Compound & Symmetry & Theory & Remark & Result \\
\hline
trigonal Cu-Al compound Cu$_5$Al$_3$ & No. 156 & PBEsol & - & G$_H$ 41.74 GPa; Hill-averaged Young's modulus 112.8 GPa; stiffness matrix element C11 172.9 GPa; stiffness matrix element C12 104.5 GPa; stiffness matrix element C13 89.49 GPa; stiffness matrix element C33 227.5 GPa \\
cubic Ca-Li compound CaLi & No. 221 & PET-OMAD-S (machine-learned potential) & - & G$_H$ 8.78 GPa; Hill-averaged Young's modulus 22.22 GPa; stiffness matrix element C11 24.63 GPa; stiffness matrix element C12 11.43 GPa; stiffness matrix element C44 10.62 GPa; polycrystalline Poisson's ratio ν (Hill average) 0.266 \\
CdClI & P21/m & LDA & - & G$_H$ 9.28 GPa; Hill-averaged Young's modulus 24.10 GPa; polycrystalline Poisson's ratio ν (Hill average) 0.298 \\
orthorhombic Mn-Li-Au compound Mn$_2$Li$_3$Au$_3$ & No. 47 & MACE-MPA-0 (machine-learned potential) & not the ground state & G$_H$ 22.66 GPa; Hill-averaged Young's modulus 60.94 GPa; polycrystalline Poisson's ratio ν (Hill average) 0.345; polycrystalline longitudinal sound velocity 3.203 km s⁻¹; transverse elastic wave velocity in the polycrystal 1.560 km s⁻¹; Debye temperature from elastic constants 206.7 K \\